Formula & Space group & System & Theory & Result \\
\hline
CuHfNb & P4/nmm, #129 & on the lattice of HfMoCu & PET-MAD-S 1.6 (machine-learned potential) & frequency of the lowest Γ-point optical mode (negative values denote imaginary frequencies) 67.08 1/cm \\
BS$_{3}$Sc & R$\bar{3}$c, #167 & - & PET-MAD-S 1.6 (machine-learned potential) & second-order elastic constant C$_{44}$ 35.79 GPa; ν$_{H}$ 0.296; v$_{L}$ (polycrystal) 6.939 km s⁻¹; v$_{t}$ (polycrystal) 3.735 km s⁻¹; elastic-constant Debye temperature T$_{D}$ 462.9 K \\
Pt2CuGe & Cmmm & - & PBEsol & calculated bandgap energy 0.00 eV \\
NbRu$_{7}$ & Cmm2, #35 & - & PBEsol & B$_{0}$ 319 GPa \\